[PBEsol+DMFT] tetragonal LaMnNP [P4/nmm, no. 129]: largest lasting moment of a d shell in the paramagnet = 1.078 μB, largest instantaneous moment of a d shell = 2.131 μB
[DFT-LDA] ZrS2Br2 [C2/m], sheet, 3 layers: ionization energy = 6.10 eV
[SOGGA] monoclinic Mg₅In₂Sn₂ (001) surface [C2/m, no. 12], film thickness 6.2 Å (remark: doubtful): density of states within about 0.2 eV of the Fermi level = 0.469 states/eV per atom
[r²SCAN] tetragonal W₂IrRh (110) surface [P4/mmm, no. 123], film thickness 5.8 Å: surface energy = 3.55 J/m2
[r2SCAN+D3(BJ)-ATM] orthorhombic SrPtAuAl₅ (100) surface [Imm2, no. 44], film thickness 8.2 Å (remark: doubtful): density of states within about 0.2 eV of the Fermi level = 0.476 states/eV per atom
[LAK] B20 RuGe [P2₁3, no. 198] (remark: doubtful: it includes the strain energy of another functional's geometry): formation energy = -0.28 eV/atom
[r2SCAN+SOC] Hf5MoN6 [P-6m2], neutral Hf vacancy (site 3 of 3), 48-atom cell: density of states within about 0.4 eV of the Fermi level = 0.339 states/eV per atom
[r²SCAN] monoclinic HfGe₂SiO₈ [Pm, no. 6], neutral Ge vacancy (site 1 of 2), cell size N_atoms = 48: net spin moment of the cell = 3.99 μB, largest spin moment on one atom = 0.704 μB